First-principles data

AgCdAlTe3 (P-4, no. 81), neutral Ag vacancy defect; r2SCAN+rVV10; total magnetic moment change ΔM upon vacancy formation: 0.00 Bohr magnetons
CdGa4As4S (R3m), neutral S vacancy; r2SCAN+rVV10; total magnetic moment change ΔM upon vacancy formation: 0.00 Bohr magnetons
2H-MoSe2 (P63/mmc), neutral Mo vacancy; r2SCAN+rVV10; total magnetic moment change ΔM upon vacancy formation: 4 Bohr magnetons
BaZr(BO3)2 (R-3c, no. 167), neutral O vacancy defect; DFT (r2SCAN); total magnetic moment change ΔM upon vacancy formation: 0.00 Bohr magnetons
purpurite (MnPO4), neutral Mn vacancy defect; r2SCAN+U; total magnetic moment change ΔM upon vacancy formation: -7 Bohr magnetons
Sr2RuNbO6 (I4/m, no. 87), neutral O vacancy defect; DFT (r2SCAN); total magnetic moment change ΔM upon vacancy formation: 0.00 Bohr magnetons
Zr2Pd2Au (Cmcm, no. 63), neutral Pd vacancy defect; DFT (r2SCAN); total magnetic moment change ΔM upon vacancy formation: 0.00 Bohr magnetons
NbPt3 (I4/mmm), neutral Nb vacancy; DFT (r2SCAN); total magnetic moment change ΔM upon vacancy formation: 0.00 Bohr magnetons